Simulation summary

## V$_{2}$Cu$_{3}$Au in Pm
GGA-PBEsol results
Au–neighbour distance averaged over the 10 closest atoms: 2.648 Å
Cu–neighbour distance averaged over the 10 closest atoms: 2.609 Å

## Pt$_{2}$AgAuGa$_{4}$ in Pm
r²SCAN results
Au–neighbour distance averaged over the 10 closest atoms: 2.823 Å
Ag–neighbour distance averaged over the 10 closest atoms: 2.825 Å

## HfAu$_{4}$Hg in C2/m
GGA-PBEsol results
Au–neighbour distance averaged over the 10 closest atoms: 2.903 Å